Computed values

With r2SCAN+U, we obtain for CuMoO4 in P21/c (temperature: 150) a share of the heat-carrying phonons' scattering that is by four-phonon collisions at 150 K by the Boltzmann equation in r2SCAN+U of 23.0 % and a free path beyond which half of the heat is carried at 150 K by the Boltzmann equation in r2SCAN+U of 14.3 nm. Calculations on K2Pt3HfS6 in R-3m with optB86b-vdW yield a volume of 22.5 Å³/atom. Calculations on PdRe2O8 in P-4 with derived from G0W0 from r2SCAN yield a computed least direct gap by G0W0, before the exciton of 3.60 eV. Calculations on the (001) surface of HgGeSe in P21/m with r2SCAN+rVV10 yield a surface energy of 0.33 J/m2. With DFT-r2SCAN, we obtain for SiB2O5 in P2_12_12_1 a strength of the strongest infrared line of 1345 km/mol per formula unit, a strength per volume of all the infrared lines of 98.28 km/mol per Å³, a share of the strongest infrared line in the strength of all of 18 % and a highest vibration at Γ, without the longitudinal shift of 1431 cm⁻¹. With r2SCAN+U, we obtain for TiAlBO5 in P2_1/c a magnetic moment of 0.00 μB/atom. With DFT-r2SCAN, we obtain for Sc3AlB8 in P6/mmm (spin-orbit: if heavy) a resistivity at 300 K of a square wire 8 nm wide in r2SCAN, with any correction for spin-orbit coupling of 34.8 μΩ cm. Calculations on AlRh4Sc3 in P4/mmm (spin-orbit: if heavy) with isotropic Eliashberg theory in r2SCAN yield a superconducting temperature by isotropic Eliashberg theory in r2SCAN, with any correction for spin-orbit coupling of 0.0 K.